First-principles data

formula, space group, system, method, result
TaSn2S5Se, Cm, "sheet, 2 layers", PBE, E_vac − EF 5.71 eV
NiPt2Te3, C2/m, "(001) facet, slab thickness = 7.6 Å", PBE, average DOS within approximately ±0.2 eV of the Fermi level 0.374 states/eV per atom